the junction between In0.875Al0.0625Ga0.0625Sb and In0.5625Al0.3125Ga0.125Sb, (001) orientation, at the in-plane lattice constant of In0.9375Ga0.0625Sb was studied in HSE06 with spin–orbit coupling, where its CBM of In0.5625Al0.3125Ga0.125Sb relative to In0.875Al0.0625Ga0.0625Sb equals 0.232 eV, its VBM of In0.875Al0.0625Ga0.0625Sb relative to In0.5625Al0.3125Ga0.125Sb equals 0.035 eV, its computed energy gap of In0.875Al0.0625Ga0.0625Sb equals 0.138 eV and its computed energy gap of In0.5625Al0.3125Ga0.125Sb equals 0.404 eV.
the junction between Al0.6875Ga0.3125P0.8125Sb0.1875 and Ge, (110) orientation, at the in-plane lattice constant of Ge was studied in HSE06 with spin–orbit coupling (remark: this method failed a lab check: barrier for electrons), where its CBM of Ge relative to Al0.6875Ga0.3125P0.8125Sb0.1875 equals 0.050 eV.
the junction between β-(AlxGa1−x)2O3 (x = 0.25) and β-(AlxGa1−x)2O3 (x = 0.625), (−201) orientation, at the in-plane lattice constant of β-Al0.25Ga1.75O3 was studied in a dielectric-dependent hybrid with spin–orbit coupling, where its CBM of β-Al1.25Ga0.75O3 relative to β-Al0.5Ga1.5O3 equals 0.705 eV, its computed energy gap of β-Al0.5Ga1.5O3 equals 5.489 eV and its computed energy gap of β-Al1.25Ga0.75O3 equals 6.442 eV.
Within HSE06 with spin–orbit coupling, the junction between ZnS1−xSex (x = 0.5625) and ZnS1−xSex (x = 0.3125), (001) orientation, at the in-plane lattice constant of ZnS0.4375Se0.5625 is found to have a CBM of ZnS0.6875Se0.3125 relative to ZnS0.4375Se0.5625 of 0.019 eV, a VBM of ZnS0.4375Se0.5625 relative to ZnS0.6875Se0.3125 of 0.145 eV, a computed energy gap of ZnS0.4375Se0.5625 of 2.693 eV and a computed energy gap of ZnS0.6875Se0.3125 of 2.857 eV.
Within a dielectric-dependent hybrid with spin–orbit coupling, the junction between BaHfxTi1−xO3 (x = 0.75) and KNbO3, (001) orientation, at the in-plane lattice constant of LaAl0.25Lu0.75O3 (remark: this method failed a lab check: barrier for electrons) is found to have a CBM of KNbO3 relative to BaHf0.75Ti0.25O3 of -1.190 eV.
Within HSE06 with spin–orbit coupling, the junction between GaP and AlP, (001) orientation, at the in-plane lattice constant of GaP is found to have a CBM of AlP relative to GaP of -0.613 eV, a VBM of GaP relative to AlP of 0.599 eV, a computed energy gap of GaP of 2.218 eV and a computed energy gap of AlP of 2.204 eV. In the lab, the interface of AlP with GaP (zincblende) shows a valence band offset of 0.55 eV (GaP's edge is the higher).
In0.25Ga0.75P/In0.25Al0.75P on GaAs(110) was studied in HSE06 with spin–orbit coupling, where its CBM of In0.25Al0.75P relative to In0.25Ga0.75P equals -0.166 eV, its VBM of In0.25Ga0.75P relative to In0.25Al0.75P equals 0.421 eV, its computed energy gap of In0.25Ga0.75P equals 1.899 eV and its computed energy gap of In0.25Al0.75P equals 2.154 eV.
Within HSE06 with spin–orbit coupling, the junction between CdSe and HgxMg1−xSe (x = 0.3125), (001) orientation, at the in-plane lattice constant of ZnTe is found to have a CBM of Hg0.3125Mg0.6875Se relative to CdSe of 0.290 eV, a VBM of CdSe relative to Hg0.3125Mg0.6875Se of 0.190 eV, a computed energy gap of CdSe of 1.381 eV and a computed energy gap of Hg0.3125Mg0.6875Se of 1.861 eV.